Simulation summary

Compound, Case, Functional, Remark, Ec − ε(0/2-) [eV], Ec − ε(0/-) [eV], Ec − ε(-/2-) [eV]
an interstitial O2 molecule in amorphous InGaZnO4 of low density (5.53 g/cm³), "at a site beside a void where it rests at charge 0 as a triplet O2 molecule, with O bonded to no metal, and O bonded to no metal", DD-PBE0, "a learned potential made the glass; not checked against measurements, and a related check on crystals missed; one site in one model; includes a lasting rearrangement of the glass", 1.18, 1.58, 0.78